Crystal & Symmetry & Theory & Remark & Energy of mixing ΔE$_{mix}$ (reference states: La$_2$Ni$_3$Pd$_4$ and La$_2$Ni$_3$Au$_4$, both in space group Fmmm) [meV atom⁻¹] \\
\hline
La2Ni3Pd3Au & Cm & HSE06 & doubtful: the cell and its end members may not have kept one structure & -12.67 \\
Au$_2$La$_2$Ni$_3$Pd$_2$ & Fmm2 & WC & doubtful: it includes the strain energy of another functional's geometry & -18.54 \\